Calculated properties

Formula & Symmetry & Method & Result \\
\hline
Al₅Ni₄Cu & P4/mmm, no. 123 & PBEsol & min. optical phonon freq. at Γ (imag. as negative) 96.39 cm⁻¹; phonon resistivity ρph perpendicular to c at room temperature 6.308 μΩ·cm; 300 K lattice-scattering resistivity along c 8.118 μΩ·cm; electron-phonon coupling constant λ 0.263; 300 K electron mean free path 17.43 nm \\
B₂AsSb & P4̄m2, no. 115 & r2SCAN & G_VRH 108.3 GPa; Young's modulus (Voigt–Reuss–Hill average) 249.5 GPa; single-crystal elastic constant C11 274.0 GPa; single-crystal elastic constant C12 18.96 GPa; single-crystal elastic constant C13 62.34 GPa \\